DFT results

| crystal | system | theory | remark | shortest bond length Si-Si [Å] | longest bond length Si-Si [Å] | bond length Si-Cl (to the adsorbate) [Å] |
|---|---|---|---|---|---|---|
| p(2×2) asymmetric-dimer reconstruction of clean Si(100) | surface Si atom (bonded to 3 Si, and to Cl of the adsorbate; 0.4 Å below the adsorbate-free surface's top heavy atom; one of 2 alike) beside intact adsorbed ZrCl4, θ = 0.85 nm⁻² | r²SCAN+rVV10 | partly dissociated, with a bond stretched by over 18%; at best metastable, as a reacted form is lower | 2.33 | 2.39 | 2.18 |